Calculated properties

[r2SCAN+rVV10] aniline adsorbed on bare TiN(111), ending in Ti, molecular adsorption, coverage 1.08 nm⁻² (remark: the slab's magnetism is unchecked; the slab's magnetism is probably much exaggerated): shortest C-Ti bond length between adsorbate and surface = 2.05 angstrom, shortest N-Ti bond length between adsorbate and surface = 2.19 angstrom, largest adsorption-induced change in C-C bond length = 0.116 angstrom, largest adsorption-induced change in C-N bond length = 0.070 angstrom, largest adsorption-induced change in C-H bond length = 0.027 angstrom